DFT results

With PBEsol on HSE06 geometries, we obtain for B on Al's site next to Sc on Al's site in wurtzite AlN (P63mc) (charge +1, spin 1/2, about Cs symmetry, nucleus: Sc with 4 N at 2.03 to 2.12 Å, part of the defect, 3.01 Å from the atom with the most spin) (remark: not checked against measurements) a scandium-45 quadrupole coupling constant (QCC) of -10.8 MHz.